Simulation summary

The etch step *HfF5 + *O + HF(g) + H2O(g) → *HfF5-F + *O-H + H2O(g) (HF splitting its H-F bond over HfF5 and O, with H2O as the proton's relay) on fluorinated monoclinic HfO2(-111), with 18.3 F per nm² (1.31 nm² cell) was studied in ωB97M-V//r²SCAN+rVV10 (remark: not checked against measurements; the surface is metastable, as it has a lower form), where its total co-adsorption energy of the two molecules in the initial state, negative for binding equals -1.77 eV.
The etch step (*O)2SiF2 + H2O(g) + H2O(g) → (*O)SiF2(OH) + *OH + H2O(g) (H2O breaking the Si-O back bond, with a second H2O as the proton's relay; once the site has reacted with 1 HF) on (101)-oriented α-cristobalite SiO$_2$ with 4.9 single surface silanol groups per square nanometer (in-plane cell area of 1.63 nm²) was studied in HSE06-D3(BJ)//r²SCAN+rVV10 with a CCSD(T) cluster correction (remark: not checked against measurements), where its energy change on co-adsorbing the two unreacted molecules (negative means bound) equals -1.33 eV, its E(separated products) − E(separated reactants) equals -0.12 eV, its adsorbed product complex energy with respect to the isolated reactants equals -0.67 eV and its energy required to desorb the volatile reaction product equals 0.54 eV.
Within HSE06-D3(BJ)//r²SCAN+rVV10 with a CCSD(T) cluster correction, the etch step (*Si)(*SiH)2Si(OH) + H2O(g) + NH3(g) → (*Si)(*SiH)Si(OH)2 + *SiH2 + NH3(g) (H2O breaking the Si-Si chain bond, with NH3 as the proton's relay) on (110) surface of silicon with every outermost atom terminated by a single hydrogen atom (in-plane cell area of 1.25 nm²) (remark: not checked against measurements) is found to have an energy change on co-adsorbing the two unreacted molecules (negative means bound) of -0.81 eV, an E(separated products) − E(separated reactants) of 0.21 eV, an adsorbed product complex energy with respect to the isolated reactants of -0.26 eV and an energy required to desorb the volatile reaction product of 0.48 eV.
The etch step (*N)2(*NH)SiF + H2O(g) + H2O(g) → (*N)2SiF(OH)···*NH2 + H2O(g) (H2O adding across the Si-N back bond (to *NH), with a second H2O as the proton's relay) on β-Si3N4(0001) with 6.0 NH2 and 6.0 NH per nm² (1.50 nm² cell) was studied in ωB97M-V//r²SCAN+rVV10 with a CCSD(T) cluster correction (remark: not checked against measurements), where its total co-adsorption energy of the two molecules in the initial state, negative for binding equals -0.88 eV, its E$_{rxn}$, isolated reactants to isolated products equals 0.68 eV, its final-state energy before desorption, relative to the separated reactants equals 0.32 eV and its energy of the desorbed gaseous product relative to its adsorbed state equals 0.36 eV.